With evGW0@PBEsol, we obtain for strontium bismuth oxide (SrBi2O6) (space group P-31m) (under uniaxial strain of +3% in the [11-20] direction) a calculated minimum direct energy gap of 2.844 eV and a median energy of optical excitations of 8.701 eV.

With DFT-HSE06, we obtain for PtSSe (space group P63mc) a calculated minimum direct energy gap of 1.587 eV and a mh* (harmonic average over directions) of 0.886 m0.